DFT results

Q: What does hybrid DFT (HSE06) give for a neutral vanadium vacancy in Ti₃VN₄ in Cmmm (32-atom cell)?
A: The average DOS within approximately ±0.4 eV of the Fermi level is 0.299 states/eV per atom.

Q: What does hybrid DFT (HSE06) give for a neutral aluminum-on-silver antisite defect (next to 2 Ag, 5 Al and 5 Co) in Co₃Ag₂Al₃ in C2 (32-atom cell)?
A: The average DOS within approximately ±0.4 eV of the Fermi level is 0.201 states/eV per atom, the spin polarization near E_F is 2.80 %, the total spin magnetic moment of the cell is 20.44 μ_B and the largest atomic spin magnetic moment is 1.898 μ_B.

Task: estimate the vdW-DF2 result for Fe2P-type Pd₂Ge.
Answer: average DOS within approximately ±0.4 eV of the Fermi level 0.302 states/eV per atom

Task: estimate the BLYP result for Y2TiPd9 in P4/mmm.
Answer: average DOS within approximately ±0.4 eV of the Fermi level 0.426 states/eV per atom

Task: estimate the DFT (PBEsol) result for Mg₃Si₂ in P4/mbm.
Answer: average DOS within approximately ±0.4 eV of the Fermi level 0.288 states/eV per atom

Q: What does DFT (r2SCAN) give for Au4In5Sn3 in I-42m?
A: The average DOS within approximately ±0.4 eV of the Fermi level is 0.332 states/eV per atom.

Task: estimate the vdW-DF2 result for Sn substituting for Ge in Ti4Co7Ge6 in Im-3m (1 in 12).
Answer: average DOS within approximately ±0.4 eV of the Fermi level 0.825 states/eV per atom

Task: estimate the DFT (r2SCAN) result for Cd substituting for Pd (next to 7 Au, 3 Cu and 2 Pd) in Pd2Au2Cu in C2/m (25% Cd).
Answer: average DOS within approximately ±0.4 eV of the Fermi level 0.348 states/eV per atom

Q: What does r2SCAN+rVV10 give for MgMnSn in P4/nmm?
A: The average DOS within approximately ±0.4 eV of the Fermi level is 0.438 states/eV per atom, the spin polarization near E_F is -29.88 % and the largest atomic spin magnetic moment is 4.037 μ_B.

Task: estimate the DFT (r2SCAN) result for a substitutional chlorine impurity at the boron site in YB₆ in Pm-3m (1 in 24).
Answer: average DOS within approximately ±0.4 eV of the Fermi level 0.134 states/eV per atom

Q: What does r2SCAN+SOC give for a neutral thallium-on-chlorine antisite defect (site 1 of 2) in AgCuTl₂Cl₆ in I4/mmm (30-atom cell)?
A: The average DOS within approximately ±0.4 eV of the Fermi level is 0.278 states/eV per atom.

Task: estimate the DFT-LDA result for a neutral iridium vacancy (site 2 of 5) in CrIr₅ in Amm2 (36-atom cell).
Answer: average DOS within approximately ±0.4 eV of the Fermi level 0.947 states/eV per atom

Task: estimate the DFT (PBEsol) result for In₄Ga₃As₂Sb₅ in P1.
Answer: average DOS within approximately ±0.4 eV of the Fermi level 0.512 states/eV per atom

Q: What does hybrid DFT (HSE06) give for a neutral native tellurium interstitial in Ca₆LaTe₈ in I4/mmm (30-atom cell) (remark: doubtful: a missing or small moment may come from starting with too little spin, or none)?
A: The average DOS within approximately ±0.4 eV of the Fermi level is 0.144 states/eV per atom.

Q: What does hybrid DFT (HSE06) give for a substitutional gallium impurity at the zinc site in V₂Ir₉Zn in P4/mmm (1 in 4)?
A: The average DOS within approximately ±0.4 eV of the Fermi level is 0.524 states/eV per atom.

Task: estimate the r2SCAN+D3(BJ)-ATM result for a neutral palladium-on-gallium antisite defect in Pd₄CuGaAs in P4/mmm (28-atom cell).
Answer: average DOS within approximately ±0.4 eV of the Fermi level 0.341 states/eV per atom